Within r2SCAN+rVV10, Pca2₁ HfO$_2$ with Y on 3.12% and P on 3.12% of the cation sites (no applied stress, Hf$_{30}$YPO$_{64}$ quasirandom supercell (one configuration), homogeneous reversal via polar-spacer layer interchange) (remark: not checked against measurements) is found to have an energy of the polarization-reversed state with respect to the starting state, for a fixed dopant arrangement of 4.8 meV per formula unit and a switched charge density along c divided by two (P$_s$) of 44.0 μC/cm².
the metathesis reaction IrH$_3$F$_3$ + BH$_3$ → IrH$_4$F$_2$ + BH$_2$F in the gas phase was studied in ωB97X-D3(BJ) (remark: a species has a lower, rearranged form; a species is a high-lying quartet, not what would really form), where its 298 K reaction entropy at 1 bar equals 22.1 J/(mol K) and its change in zero-point energy on reaction equals -1.6 kJ mol⁻¹.
Within LAK with a full core hole on r2SCAN geometries, an O atom (of a hydroxyl; neighbours In at 2.15 Å (which has 5 O), Zn at 2.30 Å (5 O), In at 2.42 Å (5 O); H at 0.974 Å; 0.97 Å from the defect) at interstitial H (charge +1; as a hydroxyl; nearest metals Zn at 2.6 Å, In at 2.6 Å, In at 2.7 Å, Zn at 2.9 Å and Ga at 3.2 Å) in InGaZnO$_4$ (amorphous, quench rate = 270 K/ps) (remark: such values missed their lab check; a learned potential made the glass; includes a lasting rearrangement of the glass) is found to have an E$_{onset}$(with defect) − E$_{onset}$(without defect) for the same atom's O K-edge absorption of 1.78 eV and an O K-edge XANES centroid shift (same atom, with defect minus without) of 0.61 eV.
the reaction Mo(CH2CHCH2)Cp(CO)2* → Mo(CH2CHCH)Cp(CO)2* + H* on Mo(110) precovered with 9.1 NH per nm² (1.75 nm² of surface per periodic cell) was studied in rev-vdW-DF2 (remark: this method missed its lab check on clean surfaces' barriers; the layer has a lower arrangement that the search missed; the layer rearranges into a higher form than its reference, and a lower one may exist; it binds differently on the clean surface), where its ΔE$_{TS}$ relative to the clean surface (gas-phase reference for both) equals 2.34 eV.
Substitutional Pt adjacent to the Li interstitial in Si (elemental silicon) (total magnetic moment 1 μB for q = 0 and 2 μB for q = -1) was studied in HSE06 + one-dimensional multiphonon theory (remark: the spin is unsure; such values missed their lab check badly, and real capture can be far faster), where its electron trapping cross-section at 300 K, direct multiphonon mechanism, trap charge 0 before capture equals 5e-16 cm², its electron trapping cross-section at 150 K, direct multiphonon mechanism, trap charge 0 before capture equals 3.9e-16 cm², its electron trapping cross-section at 450 K, direct multiphonon mechanism, trap charge 0 before capture equals 5.3e-16 cm², its direct multiphonon electron capture coefficient at 300 K for the defect in charge state 0 equals 1e-08 cm³/s and its local Arrhenius activation energy of the electron-capture cross-section σ$_n$ at about 300 K, trap charge 0 before capture equals 0.01 eV.
the second intermediate in the aqueous cleavage of the Si-N bond of Si(NH$_2$)$_3$-NHSi(CH$_3$)$_3$ (a cluster model of SiCN) by water (helped by H$_3$PO$_4$) (3 further explicit waters, etchant at 1 mol/L, associative path; at this point: adduct) was studied in ωB97M-V/SMD//B3LYP-D4, where its Wiberg bond order (WBO) of the silicon–nitrogen bond to the leaving group equals 0.45 and its IAO partial charge of the leaving nitrogen atom equals -0.91 e.
Within ωB97M-V/SMD//B3LYP-D4 with no outer waters, aqueous [Sc(C2O4)2(H2O)3]⁻ (pentagonal bipyramidal, singlet, ligand bound by 4 carboxyl O; ligand, in any protonation state: oxalate) is found to have a highest occupied molecular orbital (HOMO) energy of -9.804 eV, a LUMO energy (may be a diffuse state) of 0.604 eV, a solvation energy from a continuum solvent model of -464.4 kJ mol⁻¹ and a magnitude of the dipole moment with the center of mass as origin of 23.47 D.
Within r²SCAN, an O atom (bonded to 3 In; 3.31 Å from the defect) at interstitial H (charge -1; as a hydroxyl; nearest metals In at 2.5 Å, In at 2.6 Å, In at 2.7 Å, In at 2.9 Å and In at 3.0 Å) in In$_2$O$_3$ with an amorphous structure (remark: such values missed their lab check; a learned potential made the glass; it may ionize in a larger cell; metals trap two of the electrons, and in HSE06 such forms are almost never as stable as charge +1) is found to have a ¹⁷O NMR quadrupolar coupling parameter C_Q of 3.85 MHz and an electric field gradient asymmetry parameter of 0.63.
Within r²SCAN, a Zn atom (bonded to 5 O; to 4 O without the defect; 3.91 Å from the defect) at interstitial H (charge +1; as a hydroxyl; nearest metals Zn at 2.3 Å, Ga at 2.5 Å, Zn at 2.5 Å, In at 2.7 Å and Ga at 2.9 Å) in amorphous InGaZnO_x (In/Ga/Zn molar ratio 2/1/2) (remark: not checked against measurements; a learned potential made the glass; without the cell's charged background, about 0.2 eV higher per unit of positive charge; with the core hole its sign may differ) is found to have an initial-state contribution to the Zn 1s binding energy shift from the average over Zn atoms in the defect-free film of 0.08 eV and a Zn 1s BE shift (initial state only, same atom, defective minus pristine) of -0.12 eV.
An H atom (neighbours Ga at 1.57 Å (which has 3 O), Zn at 1.95 Å (4 O); nearest O at 2.36 and 2.57 Å) at an O vacancy with one H 3.3 Å away (charge 0; as H on metal; the missing O was bonded to 1 Ga and 3 Zn; the metals nearest to the vacant site are Ga at 1.7 Å, In at 1.9 Å, Zn at 2.2 Å, Ga at 3.3 Å and In at 3.8 Å) in amorphous InGaZnO_x (In/Ga/Zn molar ratio 3/2/1) was studied in HSE06 on r2SCAN geometries (remark: a learned potential made the glass; this form is never the stable one in HSE06), where its l = 0 component of the spin population in the atom's PAW augmentation sphere equals 0.001 electrons.
An Ag-on-Zn substitution adjacent to the Li interstitial in ZnO (zinc monoxide) (charge +1, spin 1/2, about Cs symmetry, nucleus: Zn with 4 O at 1.94 to 2.03 Å, 2.79 Å from the atom with the most spin) was studied in PBEsol on HSE06 geometries (remark: the isotropic part lacks core polarization), where its ⁶⁷Zn isotropic hyperfine interaction A$_{iso}$ equals -6.24 MHz and its axial hyperfine parameter b(⁶⁷Zn) (where A∥ = a + 2b) equals -1.73 MHz.
Within PBEsol ΔSCF on r2SCAN+rVV10 geometries, a C atom (bonded to 3 H and Ga, and to Al of the surface; C-Ga 2.10 Å, C-surface Al 2.08 Å) of intact adsorbed GaMe3 on AlN(0001) slab with three F adatoms per four first-layer Al atoms (at a coverage of 1.00/nm²) (remark: not checked against measurements; the slab has an unscreened polarization field; at best metastable, as a reacted form is lower; a bond of the surface opens) is found to have a C 1s core-level shift (CLS) referenced to C with 3 H and one Ga as bonded neighbors in the free TMGa molecule of 0.19 eV.
the reaction Ni(tmeda)(C2H5)Cl* → Ni(tmeda)Cl* + C2H5* on Al-terminated Ni2Al3(10-11) (tmeda: tetramethylethylenediamine) was studied in RPBE//rev-vdW-DF2 (remark: this method puts whole depositions too far uphill; a bond is so stretched that an adsorbate may be little more than its pieces; a pose with a barely broken bond is lower), where its ΔE$_{rxn}$ (species adsorbed separately) equals -1.47 eV.
A surface Ni atom (bonded to H and 4 Si, and to Si of the adsorbate; 0.2 Å above the adsorbate-free surface's top heavy atom) beside intact adsorbed SiH2(NEt2)2 on clean NiSi(010) (Pnma setting, b the shortest axis) (at a coverage of 0.44/nm²) was studied in r2SCAN ΔSCF on r2SCAN+rVV10 geometries (remark: its lab check passed, but had no case like this; the thin slab distorts; the surface is metastable, as it has a lower form), where its Ni 2p3/2 binding energy shift relative to the substrate peak equals 0.01 eV, its initial-state contribution to the Ni 2p3/2 core-level shift relative to the substrate peak equals -0.10 eV and its final-state relaxation term in BE(Ni 2p3/2) − BE(substrate Ni 2p3/2) equals 0.11 eV.
Vacancy-mediated Ir diffusion in NbN (niobium(III) nitride) (space group P-6m2, #187) (occupying the Nb lattice site, associated with a missing Nb atom) was studied in RPBE on r2SCAN geometries (remark: the same calculation in r2SCAN missed its lab check), where its E$_a$ for diffusion at constant c$_v$ equals 1.83 eV.
Within r2SCAN on r2SCAN+rVV10 geometries, the reaction Si-O + HCl → Si-Cl + H-O of one molecule with one Si-O bond in amorphous-phase HfSiO$_4$ (lowest identified by screening such bonds) (remark: barely checked against measurements; a learned potential made the glass; probably about 0.2 eV too low, to judge by coupled cluster on molecules; the search is unsure in glasses with a metal; the molecule may have easier ways to react; may be too high, as the bonds picked for it gave no value; the attacked bond doesn't fully break) is found to have an energy of the activated complex relative to the free gas and the bare glass of 2.11 eV.
A Hf atom (bonded to 6 O at 2.05 to 2.42 Å and 1 N at 2.10 Å; bonded to the added N; 3.0 Å into the amorphous HfO2 from the electrode's outer plane) at N on O's site (1.3 Å outside the electrode's outer plane) in a stack of amorphous HfO$_2$ layer between (110)-oriented tungsten electrodes with an additional 6.2 oxygen atoms per square nanometre was studied in r2SCAN ΔSCF (remark: atoms' shifts narrowly missed their lab check; one small model of the interface; the stack has a lower, rebuilt form; a final state screened by an electron from the metal, up to 1 eV under the poorly screened one; the oxide's binding energies are probably too high), where its Hf 4f chemical shift with respect to HfF$_4$ vapour (solid's binding energy from the Fermi level, vapour's from the vacuum level) equals -9.11 eV.
Within r2SCAN+rVV10, Si$_{0.5}$Ge$_{0.5}$(100) p(2×2) buckled-dimer surface with 1.6 H atoms nm⁻² adsorbed on the initially clean surface (simulation cell with a 1.23 nm² cross-section parallel to the surface) (remark: one random arrangement of the alloy) is found to have a back bonds broken per computational cell of 0.
An O atom (bonded to 4 In; 3.15 Å from the defect) (the higher in coupling of 2 such) at an O vacancy (charge 0; the missing O was bonded to 3 In and 1 Zn; nearest metals In at 2.1 Å, Zn at 2.1 Å, In at 2.1 Å, In at 2.4 Å and In at 3.8 Å) in In-Zn-O in the amorphous phase (In:Zn at. ratio 5:1) was studied in HSE06 on r2SCAN geometries (remark: such values missed their lab check; a learned potential made the glass; it may ionize in a larger cell), where its ¹⁷O NMR quadrupolar coupling parameter C_Q equals 1.72 MHz.
Within HSE06, Hf on La's site next to a vacancy of La in hexagonal La2O3 (space group P-3m1) (charge -3, spin 1/2, about C1 symmetry, nucleus: La with 7 O at 2.32 to 2.76 Å, 3.86 Å from the atom with the most spin) (remark: not fully relaxed; probably depends on the cell's size) is found to have a local spin population from Voronoi analysis of 0.005 electrons, a d contribution to the site's PAW-sphere spin magnetisation of 0.003 electrons and a f component of the site's PAW-sphere spin magnetisation of 0.002 electrons.
Co (cobalt metal) (space group P6$_3$/mmc, #194) (tensile axis [0001], superimposed isotropic tension held at 2 GPa, remaining stresses relaxed, with the hydrostatically expanded crystal as the stress and strain reference) was studied in r²SCAN (remark: not checked against measurements; this functional wrongly puts hcp cobalt above fcc, which may make its peak early; in PBEsol an instability sets in before the peak), where its theoretical tensile strength, taken at the first true-stress peak equals 36.0 GPa and its engineering tensile strain at peak stress equals 30 %.
Within r2SCAN+rVV10, Y/RuAl(110) (single adatom, bare surface) (remark: this method missed its lab check on barriers; the program warned about an electronic state; the slab's magnetism may be an artefact) is found to have an adatom migration barrier for hopping in the most favorable direction of 0.487 eV and an activation energy for surface diffusion by hopping, second-lowest-barrier direction of 0.777 eV.
An In atom (bonded to 4 O at 2.03 to 2.17 Å; 3.7 Å from the defect's centre; 0.5 Å into the amorphous InGaZnO4 from the interface) at an O vacancy with added N (charge +5; 3.5 Å into the amorphous InGaZnO4 from the interface) in a stack of a-Al$_2$O$_3$/a-InGaZnO$_4$ stack was studied in HSE06 ΔSCF (remark: atoms' shifts narrowly missed their lab check; one small model of the interface; includes a wider rearrangement of the stack; an unsure alignment; atoms move off their sites; the defect has rebonded away from its first site), where its ΔE$_B$(In 3d) referenced to the average line position inside the a-InGaZnO$_4$ layer without the defect equals 1.75 eV.
An O atom (bonded to 1 In and 2 Ga at 1.90 to 2.09 Å) in amorphous In-Ga oxide (In:Ga = 1:2) (defect-free, quenched sample 8) was studied in HSE06 on r2SCAN geometries (remark: such values missed their lab check; a learned potential made the glass), where its ¹⁷O NMR quadrupolar coupling parameter C_Q equals 5.10 MHz.